formula	symmetry	system	functional	remark	result	experiment
Al$_{6}$P$_{5}$As	P3m1	-	PBE	-	hole mass (harmonic mean over directions) 0.390 m_e	-
Ti$_{2}$TaNbRu$_{4}$	P4/mmm	-	PET-OMAD-S (machine-learned potential)	-	elastic constant C44 83.74 GPa; Poisson's ratio (Hill average) 0.355; longitudinal speed of sound in a polycrystal 5.494 km/s; transverse speed of sound in a polycrystal 2.603 km/s; elastic Debye temperature 354.7 K	-
Al$_{2}$AsSb	P-4m2	-1% uniaxial strain along [110]	PBE	without LO-TO splitting	highest zone-center phonon frequency 352 cm⁻¹	-
FeCoPtNi	Pmmm	-	PBEsol	-	density of states within about 0.2 eV of the Fermi level 0.720 states/eV per atom; spin polarisation near the Fermi level -42.43 %; largest spin moment on one atom 2.830 μB	-
IrCo	R-3m	-2.4% biaxial strain in the (0001) plane, other dimensions held	PBEsol	-	net magnetic moment 0.00 μB per atom	-
YFe$_{3}$	R-3m	-1.6% biaxial strain in the (0001) plane	PBE	-	net magnetic moment 1.33 μB per atom	unstrained YFe3 (R-3m): saturation moment per atom = 1.25 μB
Pd$_{4}$Au$_{3}$Ag$_{2}$In$_{3}$	P-3m1	at 6 GPa	r2SCAN	-	change in volume -3.948 %	-
WMo	Amm2	-1.5% uniaxial strain along [010]	LDA	-	density of states within about 0.2 eV of the Fermi level 0.552 states/eV per atom	-
AuCo$_{4}$In$_{3}$	P-6m2	-	PBEsol	-	density of states within about 0.2 eV of the Fermi level 1.129 states/eV per atom; spin polarisation near the Fermi level -65.28 %; largest spin moment on one atom 1.849 μB	-
ReWS$_{2}$Se$_{2}$	P-6m2	-	vdW-DF	-	density of states within about 0.2 eV of the Fermi level 0.507 states/eV per atom; largest spin moment on one atom 0.000 μB	-
BAlAsSb	R3m	-	PBE	-	volume 21.6 Å³ per atom	-
NbW2MoC4	Cmm2	-	LDA	-	calculated band gap 0.00 eV	-
In8Te3Se3S2	P3m1	-	PBE+D3(BJ)	-	density 5.403 g/cm³; mean distance to the nearest neighbour 2.701 Å; lattice constant a 4.109 Å; lattice constant c 33.69 Å; mean distance from the In site to its 4 nearest neighbours 2.729 Å	-
TaMoS$_{4}$	P-6m2	+2% biaxial strain in the (0001) plane	r2SCAN	-	density of states within about 0.2 eV of the Fermi level 0.398 states/eV per atom	-
Ge$_{6}$SiC$_{5}$	Cm	at 4 GPa	vdW-DF-cx	-	density of states within about 0.4 eV of the Fermi level 0.188 states/eV per atom	-
Au3In2Ag	C2/m	at 6 GPa	rev-vdW-DF2	-	density of states within about 0.2 eV of the Fermi level 0.284 states/eV per atom	-
LaScAl$_{2}$O$_{6}$	Imm2	-	PBEsol	-	lattice constant a 5.291 Å; lattice constant b 7.399 Å; lattice constant c 5.216 Å; density 5.429 g/cm³; mean distance to the nearest neighbour 1.958 Å; shortest distance from Sc to its first shell of neighbours 2.140 Å	-
BaMnPbBi	Imm2	+1.2% uniaxial strain along [001]	PBE	-	calculated band gap 0.00 eV	-
TaNbSb2	Imm2	+1.6% biaxial strain in the (100) plane	PBEsol	-	energy relative to the unstrained cell 4.050 meV/atom; mean in-plane stress, positive in tension 2.196 GPa	-
MgNiZn	Imma	-	SevenNet-l3i5 (machine-learned potential)	-	formation energy -0.30 eV per atom	-
Na$_{9}$Ga$_{4}$	Cmcm	+3% biaxial strain in the (001) plane	r2SCAN	-	calculated band gap 0.00 eV	-
Hg$_{3}$Zn$_{5}$Se$_{8}$	P3m1	-	PBE	-	density 6.189 g/cm³; mean distance to the nearest neighbour 2.524 Å; lattice constant a 4.184 Å; lattice constant c 27.61 Å; mean distance from the Se site to its 4 nearest neighbours 2.575 Å	-
Sn$_{2}$Ge$_{2}$SeTe$_{3}$	Cm	-3% uniaxial strain along [001], other dimensions held	PBE	-	mean distance to the nearest neighbour 2.884 Å; shortest distance from Ge to its first shell of neighbours 2.858 Å; longest distance from Ge to its first shell of neighbours 3.280 Å	-
MgPbO2	P4/nmm	+0.8% uniaxial strain along [001]	PBEsol	-	energy relative to the unstrained cell -0.035 meV/atom; uniaxial stress, positive in tension 0.174 GPa	-
Ge$_{2}$S$_{3}$Se	P3m1	-	LDA	doubtful: it includes the strain energy of another functional's geometry	formation energy -0.34 eV per atom	-
cubic BaTiO3	Pm-3m	-3% biaxial strain in the (001) plane	rigid-ion Morse (force field)	-	lowest optical phonon at the zone centre (negative if imaginary) 191.0 cm⁻¹	-
Ni$_{2}$PClBr$_{2}$	-	two-dimensional (2D) nanosheet	PBE	doubtful	work function 5.54 eV	-
Sn$_{2}$Ge$_{5}$Si	Pm	+1.5% uniaxial strain along [100]	PBEsol	-	energy relative to the unstrained cell 1.654 meV/atom; uniaxial stress, positive in tension 1.343 GPa	-
CdZnGa$_{4}$O$_{8}$	F-43m	-	SevenNet-l3i5 (machine-learned potential)	-	volume 11.4 Å³ per atom	-
ScAl2BN4	P3m1	on the lattice of GaAl2BN4	revTPSS	-	calculated band gap 2.28 eV	-
Zr$_{3}$N$_{2}$	R-3c	-1.5% biaxial strain in the (10-10) plane	r²SCAN+rVV10	-	density of states within about 0.2 eV of the Fermi level 0.383 states/eV per atom	-
MgCd$_{2}$HgTe$_{4}$	Pm	-1.5% uniaxial strain along [010]	PBEsol	-	volume 33.9 Å³ per atom	-